PET-OMat-S (machine-learned potential) predicts that LuMgTi4Co6 (space group #139) has an elastic constant C44 of 59.66 GPa, a Poisson's ratio (Hill average) of 0.310, a longitudinal speed of sound in a polycrystal of 5.294 km/s, a transverse speed of sound in a polycrystal of 2.776 km/s and an elastic Debye temperature of 383.6 K.
SevenNet-0 (machine-learned potential) gives Ba2HgTe2F2 (space group #115) an elastic constant C44 of 13.79 GPa, a Poisson's ratio (Hill average) of 0.335, a longitudinal speed of sound in a polycrystal of 2.792 km/s, a transverse speed of sound in a polycrystal of 1.391 km/s and an elastic Debye temperature of 150.4 K.
PET-OMat-S (machine-learned potential) predicts that YAg4Zn2 (space group #139) has an elastic constant C44 of 10.67 GPa, a highest zone-centre vibration of the computed cell of 193.2 cm⁻¹, a Poisson's ratio (Hill average) of 0.405, a longitudinal speed of sound in a polycrystal of 3.598 km/s, a transverse speed of sound in a polycrystal of 1.440 km/s and an elastic Debye temperature of 183.1 K.
DFT (LDA) gives CdPtSn (space group #216) an elastic constant C44 of 28.16 GPa, a Poisson's ratio (Hill average) of 0.398, a longitudinal speed of sound in a polycrystal of 3.700 km/s, a transverse speed of sound in a polycrystal of 1.526 km/s and an elastic Debye temperature of 186.7 K.